Computed values

r2SCAN+rVV10 gives CdPtVLi (space group F$\bar{4}$3m) a m$_h$* (harmonic average over directions) of 0.254 m0. OFR2 predicts that Au$_2$Rb$_2$SeS$_5$ (space group C2) (remark: doubtful) has a m$_h$* (harmonic average over directions) of 1.395 m0. LAK predicts that ZnHF (space group Pmn2$_1$) (on the lattice of MgHF) has a m$_h$* (harmonic average over directions) of 0.642 m0 and a median energy of optical excitations of 7.189 eV. SCAN+rVV10 gives C$_{10}$H$_6$As$_4$Te$_4$ (space group Fmmm) a m$_h$* (harmonic average over directions) of 0.827 m0. PBEsol gives Ga$_2$AlN$_3$ (space group Cmc2$_1$) (-1.5% uniaxial strain along [001]) a m$_h$* (harmonic average over directions) of 0.542 m0, an E(ε) − E(0) of 2.754 meV/atom and a σ (uniaxial, tension positive) of -5.179 GPa. LDA gives SiGe$_5$N$_8$ (space group Pm) (+5.4% shear strain between [001] and [010]) (remark: doubtful) a m$_h$* (harmonic average over directions) of 7.290 m0. rVV10 gives C$_6$H$_4$F$_4$Cl$_2$N$_2$ (space group P$\bar{1}$) (remark: doubtful) a m$_h$* (harmonic average over directions) of 2.002 m0. PBEsol predicts that MgIn2Se2Te2 (space group C2) (-3.6% biaxial strain in the (001) plane, other dimensions held) has a m$_h$* (harmonic average over directions) of 0.172 m0, an E(ε) − E(0) of 21.56 meV/atom and a mean in-plane stress σ$_∥$ (positive = tensile) of -3.341 GPa. PBEsol gives SrSiF$_6$ (space group R$\bar{3}$) (remark: doubtful) a m$_h$* (harmonic average over directions) of 6.745 m0. LDA predicts that K$_2$S$_5$ (space group C2/m) has a m$_h$* (harmonic average over directions) of 0.480 m0, a Hill-averaged shear modulus G$_H$ of 16.44 GPa, a VRH Young's modulus of 41.74 GPa, a ν$_{VRH}$ of 0.269 and a longitudinal wave velocity of the polycrystalline aggregate of 4.550 km/s. revTPSS predicts that AlRbPH (space group P6$_3$mc) has a m$_h$* (harmonic average over directions) of 0.506 m0. r2SCAN+D3(BJ) gives MoW$_2$Se$_6$ (space group P$\bar{6}$m2) (-1.5% biaxial strain in the (0001) plane) a m$_h$* (harmonic average over directions) of 1.014 m0, an E(ε) − E(0) of 7.222 meV/atom and a mean in-plane stress σ$_∥$ (positive = tensile) of -3.647 GPa. r2SCAN predicts that In$_2$S$_3$ (space group Cc) (-3% uniaxial strain along [010]) has a m$_h$* (harmonic average over directions) of 1.062 m0, an E(ε) − E(0) of 1.834 meV/atom and a σ (uniaxial, tension positive) of -0.685 GPa. r2SCAN gives Be$_3$Zn$_4$Se$_3$Te$_4$ (space group R3m) a m$_h$* (harmonic average over directions) of 0.347 m0. HSE06 gives PbIn2SnO6 (space group R-3) (remark: doubtful: two programs disagree under PBEsol) a m$_h$* (harmonic average over directions) of 1.321 m0. r2SCAN predicts that K2BaMnV2O8 (space group P-3m1) (+2% biaxial strain in the (11-20) plane, other dimensions held) (remark: doubtful) has a m$_h$* (harmonic average over directions) of 8.191 m0. GAM predicts that Pb4GaTaO8 (space group Cmmm) (at 2 GPa) has a m$_h$* (harmonic average over directions) of 0.544 m0. LDA predicts that YLiO$_2$ (space group P4/nmm) has a m$_h$* (harmonic average over directions) of 1.784 m0. mBJ predicts that Cu2CdGeSe2Te2 (space group C2) has a m$_h$* (harmonic average over directions) of 0.283 m0. rev-vdW-DF2 gives Mg$_2$PbCdO$_4$ (space group Pmm2) (remark: doubtful) a m$_h$* (harmonic average over directions) of 2.019 m0. r2SCAN+D4 gives C$_4$H$_5$N$_3$O$_5$ (space group P$\bar{1}$) (remark: doubtful) a m$_h$* (harmonic average over directions) of 3.509 m0. WC gives orthorhombic ZnSiN$_2$ a m$_h$* (harmonic average over directions) of 1.198 m0. PBEsol gives Mg$_3$SSe$_2$ (space group Immm) a m$_h$* (harmonic average over directions) of 0.675 m0 and a median energy of optical excitations of 5.760 eV. r2SCAN+D3(BJ) gives Sn$_4$HfSe$_{10}$ (space group P$\bar{3}$m1) (-0.5% biaxial strain in the (0001) plane) a m$_h$* (harmonic average over directions) of 0.313 m0, an E(ε) − E(0) of 0.607 meV/atom and a mean in-plane stress σ$_∥$ (positive = tensile) of -0.701 GPa. PBEsol gives Cd$_4$GeSiO$_8$ (space group P2/m) (+1.6% biaxial strain in the (010) plane) (remark: doubtful: two programs disagree under PBEsol) a m$_h$* (harmonic average over directions) of 1.728 m0. LDA predicts that urea phase IV (CH$_4$N$_2$O) (at 0.5 GPa) has a m$_h$* (harmonic average over directions) of 2.586 m0. r2SCAN+D4 predicts that C16H30Si2 (space group P-1) (at 2 GPa) has a m$_h$* (harmonic average over directions) of 2.553 m0. SCAN+rVV10 predicts that AgSbF$_6$ (space group Fm$\bar{3}$m) (remark: doubtful) has a m$_h$* (harmonic average over directions) of 2.575 m0. SG4 gives C$_8$H$_{20}$Cl$_4$Se$_2$Sn (space group P2$_1$/c) (at 2 GPa) a m$_h$* (harmonic average over directions) of 2.498 m0. rVV10 gives PtSn$_2$S$_6$ (space group C2/m) (at 6 GPa) a m$_h$* (harmonic average over directions) of 0.445 m0. TPSS predicts that BaSr2CaS4 (space group Cmmm) (-1% biaxial strain in the (001) plane) has a m$_h$* (harmonic average over directions) of 0.551 m0. r2SCAN+D3(BJ) gives C$_{26}$H$_{16}$Te$_2$ (space group P2$_1$/c) a m$_h$* (harmonic average over directions) of 2.258 m0.